r2SCAN meta-GGA run on hexagonal Cu4Mn3Ge2 (#189) finished: per-atom electron population of the occupied Ge(4p) states = 3.4, DOS-weighted average of E − EF over occupied Ge 4p states = -4.27 eV
r2SCAN+rVV10 run on triclinic BiIn2Mg2 (#2) finished: per-atom electron population of the occupied Bi(6p) states = 3.7, DOS-weighted average of E − EF over occupied Bi 6p states = -3.08 eV